Simulation summary

Compound & Space group & Case & Functional & Result \\
\hline
ZrNiGa$_{2}$ & I4mm & (101) slab, terminated by Ga over 3 Zr & r2SCAN meta-GGA & WF 4.0 eV \\
AgAlSeS & Cc & (110) slab, terminated by Ag over Se and Ag, from the bulk band edges & r2SCAN meta-GGA & electron affinity χ 3.7 eV \\
clinopyroxene CaZnGe2O6 & C2/c & Ge on Zn's site, in the growth that favours it most & r²SCAN with HSE06 band edges & formation energy at the VBM for charge state +2 -5.25 eV; formation energy at the VBM for charge state 0 1.98 eV \\
BaSO$_{4}$ & Pnma & (001) slab, terminated by O over O and Ba & r2SCAN meta-GGA & surface formation energy 0.4 J/m² \\
Fe$_{2}$TiSi & Fm$\bar{3}$m & hydrogen interstitial defect, in the growth limit that most favours this defect & r²SCAN with HSE06 band edges & formation energy at the VBM for charge state +1 1.09 eV; formation energy at the VBM for charge state 0 3.02 eV \\
SrLaAgSeS2 & Cmcm & (010) surface, ending in Sr over 2 S & r²SCAN+rVV10 & outward displacement of the outermost Sr atoms relative to the slab centre -0.48 Å \\
Ga$_{7}$Se$_{10}$ & R32 & selenium vacancy, crystallographic site 9d, x/a = 0.59, y/b = 0, z/c = 0 & DD-RSH-CAM & E(0/-) - E$_{VBM}$ 1.90 eV; E$_{CBM}$ - E(0/-) 1.10 eV; E(-/2-) - E$_{VBM}$ 2.23 eV; E$_{CBM}$ - E(-/2-) 0.77 eV \\
MnAl$_{12}$ & Im$\bar{3}$ & neutral aluminum vacancy, in the aluminum-rich limit & r2SCAN meta-GGA & formation enthalpy 1.3 eV \\